1. Ag2Te3S (space group Cc): r²SCAN+SOC SOC-corrected r2SCAN band gap 0.00 eV
2. Tl₂SnClF₅ (space group #107): r²SCAN+SOC SOC-corrected r2SCAN band gap 4.06 eV
3. RbInCl₂F₂ (space group #123): r²SCAN+SOC SOC-corrected r2SCAN band gap 4.10 eV
4. Li₅YO₄ (space group #10): r²SCAN+SOC SOC-corrected r2SCAN band gap 4.87 eV
5. Nb2Ir2GeSi (space group Pm): r²SCAN+SOC SOC-corrected r2SCAN band gap 0.72 eV
6. RbAgCO₃ (space group #73): r²SCAN+SOC SOC-corrected r2SCAN band gap 2.74 eV
7. Bi2CdO4 (space group I41/amd): r²SCAN+SOC SOC-corrected r2SCAN band gap 3.24 eV
8. CsRbAuCl (space group #160): r²SCAN+SOC SOC-corrected r2SCAN band gap 3.09 eV
9. RbRhAs₂O₇ (space group #2): r²SCAN+SOC SOC-corrected r2SCAN band gap 1.77 eV
10. Cs₂K₃NaCl₆ (space group #12): r²SCAN+SOC SOC-corrected r2SCAN band gap 5.55 eV
11. PtSe2 (space group Pbca): r²SCAN+SOC SOC-corrected r2SCAN band gap 0.96 eV; vs lab value: PtSe2 (1T, P-3m1): band gap = 0.62 eV (film, bilayer, scanning tunneling spectroscopy)
12. C₇H₅ClO₂Ru (space group #14): r²SCAN+SOC SOC-corrected r2SCAN band gap 3.00 eV
13. C₁₄H₁₀HgN₆S₂ (space group #15): r²SCAN+SOC SOC-corrected r2SCAN band gap 2.23 eV
14. Cs₂PtF₆ (space group #164): r²SCAN+SOC SOC-corrected r2SCAN band gap 3.03 eV
15. parawollastonite (CaSiO₃) (space group #14): r²SCAN+SOC SOC-corrected r2SCAN band gap 5.61 eV
16. Na₁₄Zn₂S₉ (space group #147): r²SCAN+SOC SOC-corrected r2SCAN band gap 2.89 eV